First-principles data

## interstitial O close to the interface of Al2O3 on the As-terminated (001) surface of In0.5Ga0.5As, 0.0 Å into the amorphous Al2O3 from interface 1, the upper As-terminated (001) face of In0.5Ga0.5As against Al2O3, bonded to 2 Al + 1 Ga at charge 0, bonded to 2 Al at charge -2
HSE06 results
remark: one site in one model; the defect moves or rebonds away from this site
net spin moment (charge state 0): 0.00 μB
length of the O atom's shortest bond, to Al (charge state 0): 1.737 Å
intrinsic atomic orbital (IAO) charge of the O atom (charge state 0): -0.89 e

## one S atom on free-standing graphene with a single C vacancy whose 3 rim atoms are replaced by N, at the transition state for passing through
RPBE-D3(0) on r2SCAN+rVV10 geometries results
remark: bonds of the sheet break open
net spin moment: 0.91 μB

## silicon vacancy close to the Si(111)/SiO2 interface, 1.5 Å into the Si from interface 2, at a site bonded to 4 Si
HSE06 results
remark: one site in one model; the carrier is trapped on other atoms nearby
net spin moment (charge state -1): 1 μB
shortest distance across the vacancy, Si-Si (charge state -1): 2.33 Å
largest Hirshfeld spin of one atom, on Si (charge state -1): 0.25 μB

## an O vacancy with added F near the interface of amorphous Al2O3 on β-Ga2O3(-201), 5.0 Å into the amorphous Al2O3 from interface 1
HSE06 results
remark: one site in one model
net spin moment (charge state +1): 0.00 μB
length of the F atom's shortest bond, to Al (charge state +1): 1.851 Å
intrinsic atomic orbital (IAO) charge of the F atom (charge state +1): -0.50 e

## an O vacancy near the interface of amorphous Y2O3 on amorphous SiO2, 5.3 Å into the amorphous Y2O3 from interface 1, at a site bonded to 3 Y
HSE06 results
remark: one site in one model
net spin moment (charge state 0): 0.00 μB
shortest distance across the vacancy, Y-Y (charge state 0): 3.53 Å

## V_O near the a-ZrO2/a-SiO2 interface, 1.4 Å into the amorphous SiO2 from interface 2, at a site bonded to 2 Si + 1 Zr
HSE06 results
remark: one site in one model
net spin moment (charge state +1): 1 μB
shortest distance across the vacancy, Si-Zr (charge state +1): 3.38 Å
largest Hirshfeld spin of one atom, on Si (charge state +1): 0.48 μB

## In_P near the interface of pseudomorphic In0.5Ga0.5As on InP(001), 2.1 Å into the InP from interface 1, at a site bonded to 4 In
HSE06 results
remark: one site in one model
net spin moment (charge state -1): 1 μB
length of the In atom's shortest bond, to In (charge state -1): 2.666 Å
intrinsic atomic orbital (IAO) charge of the In atom (charge state -1): -0.31 e
largest Hirshfeld spin of one atom, on In (charge state -1): 0.25 μB

## substitutional phosphorus on the silicon site in the vicinity of the polar-face 4H-SiC/SiO2 interface, 1.4 Å into the 4H-SiC from interface 2, the C face, (000-1), of 4H-SiC against SiO2, at a site bonded to 4 C
HSE06 results
remark: one site in one model
net spin moment (charge state -1): 0.00 μB
length of the P atom's shortest bond, to C (charge state -1): 1.849 Å
intrinsic atomic orbital (IAO) charge of the P atom (charge state -1): 0.62 e

## N vacancy near the interface of pseudomorphic Al0.5Ga0.5N on GaN(0001), 6.0 Å into the Al0.5Ga0.5N from interface 1, the Ga face, (0001), of GaN against Al0.5Ga0.5N, at a site bonded to 2 Al + 2 Ga
HSE06 results
remark: one site in one model
net spin moment (charge state -1): 0.00 μB
shortest distance across the vacancy, Al-Ga (charge state -1): 2.73 Å

## an O vacancy with added H near the interface of amorphous La2O3 on amorphous SiO2, 1.8 Å into the amorphous La2O3 from interface 1
HSE06 results
remark: one site in one model
net spin moment (charge state 0): 1 μB
length of the H atom's shortest bond, to La (charge state 0): 2.453 Å
intrinsic atomic orbital (IAO) charge of the H atom (charge state 0): -0.34 e
largest Hirshfeld spin of one atom, on La (charge state 0): 0.17 μB

## interstitial oxygen close to the interface between SiO2 and GaN(1-100), 0.6 Å into the amorphous SiO2 from interface 1, bonded to 2 Si at charge 0
HSE06 results
remark: one site in one model; the defect moves or rebonds away from this site
net spin moment (charge state 0): 0.00 μB
length of the O atom's shortest bond, to Si (charge state 0): 1.596 Å
intrinsic atomic orbital (IAO) charge of the O atom (charge state 0): -0.90 e

## lone Br atom on free-standing 2D h-BN with a 6-atom ring vacancy, the pore rim of 6 atoms each carrying one H, where it lands
HSE06-D3(BJ) on r2SCAN+rVV10 geometries results
net spin moment: 1 μB
theoretical gap between the filled and empty levels at Γ (in a periodic sheet of 72 atoms): 1.98 eV

## Zn interstitial near the amorphous HfO2/amorphous InGaZn4O7 interface, 5.9 Å into the amorphous HfO2 from interface 1, bonded to 5 O at charge +2
HSE06 results
remark: one site in one model
net spin moment (charge state +2): 0.00 μB
length of the Zn atom's shortest bond, to O (charge state +2): 1.926 Å
intrinsic atomic orbital (IAO) charge of the Zn atom (charge state +2): 1.53 e

## interstitial hydrogen close to the interface of o-Hf0.5Zr0.5O2(100) with amorphous SiO2, 1.8 Å into the amorphous SiO2 from interface 1, bonded to 1 O at charge +1, bonded to 1 Si at charge -1
HSE06 results
remark: one site in one model; its depth differs with its charge
net spin moment (charge state -1): 0.00 μB
length of the H atom's shortest bond, to Si (charge state -1): 1.479 Å
intrinsic atomic orbital (IAO) charge of the H atom (charge state -1): -0.17 e

## one P atom on free-standing monolayer 1H-WS2 with a double S vacancy spanning both faces at minimum separation, at the transition state for passing through
HSE06-D3(BJ) on r2SCAN+rVV10 geometries results
remark: bonds of the sheet break open
net spin moment: 1 μB
theoretical gap between the filled and empty levels at Γ (in a periodic sheet of 79 atoms): 0.76 eV

## single oxygen vacancy near the interface between (100)-oriented orthorhombic HfO2 and the amorphous Al2O3 beneath it, 5.1 Å into the amorphous Al2O3 from interface 2, at a site bonded to 3 Al
HSE06 results
remark: one site in one model
net spin moment (charge state 0): 0.00 μB
shortest distance across the vacancy, Al-Al (charge state 0): 2.78 Å